Compound & Symmetry & Case & Functional & Remark & Result \\
\hline
monoclinic hafnium dioxide & - & arsenic dopant on an oxygen site, O sublattice position coordinated by 3 Hf atoms, mean separation 2.08 Å, total spin magnetization 0 μB (charge state +5), 1 μB (charge state +4), metastable state of the +4 defect & r²SCAN & it has rearranged away from the named sites; one charge is never the lowest (negative U); such barriers missed their lab check, and real ones can be far lower & ΔEb for electron capture, q = +5 (classical, from potential energy curves along the configuration coordinate) 1.75 eV; Marcus activation energy for electron capture by the defect in charge state +5 0.19 eV \\
β-trisilicon tetranitride & - & zinc dopant on a silicon site, overall spin moment 2 μB when the defect charge is 0, 1 μB when it is -1 & HISS & from an extrapolated curve; such barriers missed their lab check, and real ones can be far lower & classical h⁺ capture barrier (CCD curve crossing, q_initial = -1) 0.04 eV \\
monoclinic zirconium oxide & P2_1/c & osmium dopant on a zirconium site, overall spin moment 1 μB when the defect charge is -1, 0 μB when it is -2 & HISS & the carrier changes its orbital on the way; such barriers missed their lab check, and real ones can be far lower & ΔEb for electron capture, q = -1 (classical, from potential energy curves along the configuration coordinate) 0.00 eV; Marcus activation energy for electron capture by the defect in charge state -1 0.01 eV \\
α-quartz silicon dioxide & P3_221 & niobium dopant on a silicon site, overall spin moment 2 μB when the defect charge is -1, 1 μB when it is -2 & HSE & a lower electronic state was found; one vibration describes it poorly; such barriers missed their lab check, and real ones can be far lower & ΔEb for electron capture, q = -1 (classical, from potential energy curves along the configuration coordinate) 2.20 eV \\